First-principles data

At the r2SCAN+SOC level, vanadium substituting for niobium (next to 13 Nb and 1 Pd) in Nb2Pd [P4/nmm] (substitution level 1/16) shows an electronic DOS in a window of about ±0.4 eV centered on the Fermi energy of 0.798 states/eV per atom.

At the LDA level, a neutral Cu interstitial in RuPt2CuAl2 [P-4m2] (24-atom cell) shows an electronic DOS in a window of about ±0.4 eV centered on the Fermi energy of 0.659 states/eV per atom.